Calculated properties

Pb₂ZrTiO₆ [Pm], O-site N (next to 2 Zr), 1 of 18 replaced / PBE / substitution energy 5.11 eV
GaAl₄PAs₄ [R3m], As-site Se (site 2 of 4), 1 of 16 replaced / r²SCAN (remark: doubtful: it includes the strain energy of another functional's geometry) / substitution energy 0.64 eV
Nb₂CN [P-6m2], C-site B, 1 of 12 replaced / r2SCAN+D3(BJ)-ATM / substitution energy 1.47 eV
Ca2Si3C [R32], B substituting for C, 1 in 4 / PBEsol (remark: doubtful: it includes the strain energy of another functional's geometry) / substitution energy -1.19 eV
TaMoN₂ [P3m1], N-site P (site 2 of 4), 1 of 16 replaced / PBE (remark: doubtful: it includes the strain energy of another functional's geometry) / substitution energy 1.63 eV
In₂PO₅ [P-1], O-site N (site 3 of 5), 1 of 20 replaced / PBE / substitution energy 4.33 eV
Ti₂ZrCN₂ [I4/mmm], Ti-site Fe, 1 of 10 replaced / r²SCAN (remark: doubtful: it includes the strain energy of another functional's geometry) / substitution energy 3.48 eV
Al₃Sb₂As [P3m1], Al-site Ge (next to 1 As and 3 Sb), 1 of 12 replaced / PBEsol / substitution energy 1.05 eV
zinc-blende HgSe [F-43m], Se-site As, 1 of 16 replaced / PBEsol / substitution energy 1.04 eV
In3PSb2 [P3m1], Cd substituting for In (next to 1 P and 3 Sb), 1 in 12 / PBE / substitution energy 0.41 eV
GeSi7 [P1], Co substituting for Si (site 3 of 7), 1 in 28 / rVV10 (remark: doubtful: it includes the strain energy of another functional's geometry) / substitution energy 1.47 eV
Ga₆N₅P [P3m1], N-site O (site 2 of 5), 1 of 15 replaced / vdW-DF-C09 (remark: doubtful: it includes the strain energy of another functional's geometry) / substitution energy -0.53 eV
SnSi5Ge6 [P31m], P substituting for Ge (site 3 of 3), 1 in 18 / PBE (remark: doubtful) / substitution energy 0.22 eV
Co₄GeSi₃ [R3], Co-site Ni (next to 6 Co, 1 Ge and 6 Si), 1 of 16 replaced / PBE (remark: doubtful: it includes the strain energy of another functional's geometry) / substitution energy 0.07 eV
TaSe2 [P63/mmc], P substituting for Se, 1 in 16 / PBE+D3(BJ) / substitution energy 1.36 eV
TaNbC₂ [P4/mmm], Nb-site Hf, 1 of 8 replaced / SevenNet-l3i5 (machine-learned potential) / substitution energy -1.23 eV